| crystal | space group | case | functional | remark | result |
|---|---|---|---|---|---|
| LaFClI | R3m, rhombohedral | +1.5% biaxial strain in the (0001) plane, other dimensions held | DFT (LDA) | - | computed smallest direct gap 2.886 eV |
| LuZr3 | P4/mmm, tetragonal | - | DFT (r2SCAN) | - | V/N 24.7 Å³/atom |
| GeSb2S2Te2 | R3m, rhombohedral | - | r2SCAN+rVV10 | without LO-TO splitting | top zone-centre optical mode 249 cm⁻¹ |
| K2NiF4-type barium orthostannate | - | +4.5% shear strain between [001] and [100] | optB88-vdW | without LO-TO splitting | top zone-centre optical mode 590 cm⁻¹ |
| 1T-vanadium ditelluride | - | -1.5% biaxial strain in the (0001) plane | PBEsol+DMFT | - | highest long-lived on-site d-electron moment in the paramagnetic (PM) phase 0.996 μB; maximum instantaneous local moment of a d shell 2.133 μB; quasiparticle mass enhancement 1/Z 1.962 |
| ScZrSnC | P-3m1, trigonal | - | DFT (r2SCAN) | - | E_form -0.88 eV per atom |
| CsK2I3 | P-3m1, trigonal | - | optB88-vdW | - | computed smallest direct gap 3.807 eV |
| rock-salt CdS | Fm-3m | +1.5% uniaxial strain along [001] | DFT-PBEsol | - | E(ε) − E(0) 1.490 meV/atom; axial stress under uniaxial loading (tensile positive) 1.574 GPa |
| δ-AuSn | P63/mmc, hexagonal | - | MACE-MPA-0 (machine-learned potential) | - | lowest q = 0 optical phonon frequency ν_opt (minus sign if imaginary) 46.10 cm⁻¹ |
| TaTiPd4Zn2 | Cmmm, orthorhombic | - | hybrid DFT (HSE06) | - | electronic DOS in a window of about ±0.4 eV centered on the Fermi energy 0.294 states/eV per atom; electron spin polarization in an energy window around EF 29.91 %; arithmetic mean of the Voigt and Reuss shear moduli 66.81 GPa; modulus of elasticity (Hill average) 177.6 GPa; highest phonon frequency at q = 0 for the cell used in the calculation 245.3 cm⁻¹; maximum spin magnetic moment on a single atom 0.843 μB |
| CaIr2SiP | I4mm, tetragonal | - | DFT (r2SCAN) | - | E_form -0.99 eV per atom |
| ordered Sn0.25Si0.75 | Cmcm, orthorhombic | -3% biaxial strain in the (001) plane, other dimensions held | DFT-PBEsol | - | electronic DOS in a window of about ±0.2 eV centered on the Fermi energy 0.182 states/eV per atom; E(ε) − E(0) 26.14 meV/atom; mean in-plane stress σ∥ (positive = tensile) -6.320 GPa |